| compound | space group | case | functional | remark | result | experiment |
|---|---|---|---|---|---|---|
| cubic diamond (carbon) | - | -1.6% biaxial strain in the (001) plane | GGA-PBE | - | energy relative to the unstrained cell 10.81 meV/atom; mean in-plane stress, positive in tension -19.50 GPa | - |
| half-Heusler MgPtSb | - | - | LDA | - | density of states within about 0.2 eV of the Fermi level 0.400 states/eV per atom; mean Fermi velocity 8.181 10⁵ m/s | - |
| CuAl | P-6m2 | - | GGA-PBEsol | - | density 5.668 g/cm³; mean distance to the nearest neighbour 2.564 Å; lattice constant a 2.761 Å; lattice constant c 4.017 Å; mean distance from the Cu site to its 12 nearest neighbours 2.663 Å | CuAl (η, C2/m): density = 5.31 g/cm³ |
| ordered W<sub>0.5</sub>Mo<sub>0.5</sub>Si<sub>2</sub> | P4/mmm | - | rSCAN | doubtful: it includes the strain energy of another functional's geometry | formation energy -0.4 eV/atom | - |